Simulation summary

r2SCAN+rVV10 predicts that Cs2Ho2PuS6 [No. 12] has an energy separation to the next valence band of the same spin of 0.26 eV.
r2SCAN+rVV10 gives C15H14Cl2CuN6O2 [No. 2] an energy separation to the next valence band of the same spin of 0.11 eV and an E_VBM − E_VBM(opposite spin) of 0.01 eV.
r2SCAN+rVV10 gives Tl2ReBr2Cl4 [I4/mmm] an energy separation to the next valence band of the same spin of 0.04 eV.
r2SCAN+U+rVV10 gives Hg3MnO2F6 [No. 164] an energy separation to the next valence band of the same spin of 0.00 eV.
r2SCAN+U gives HfTaMoO6 [P-31c] an energy separation to the next valence band of the same spin of 0.11 eV.
r2SCAN+U gives Mn4Nb2O9 [No. 165] an energy separation to the next valence band of the same spin of 0.00 eV.
DFT-r2SCAN gives KSr3IrO6 [No. 167] an energy separation to the next valence band of the same spin of 0.51 eV.
r2SCAN+rVV10 predicts that C10H10Br2Cl4CoN2 [P-1] has an energy separation to the next valence band of the same spin of 0.00 eV and an E_VBM − E_VBM(opposite spin) of 0.97 eV.
r2SCAN+U gives Cs2USCl5 [I4mm] an energy separation to the next valence band of the same spin of 0.00 eV.
r2SCAN+rVV10 predicts that LiPuH2Cl8 [No. 2] has an energy separation to the next valence band of the same spin of 0.00 eV.
r2SCAN+rVV10 gives C7H12Cl3CuNO [No. 2] an energy separation to the next valence band of the same spin of 0.01 eV.
r2SCAN+U predicts that PbNi3(P2O7)2 [No. 14] has an energy separation to the next valence band of the same spin of 0.07 eV.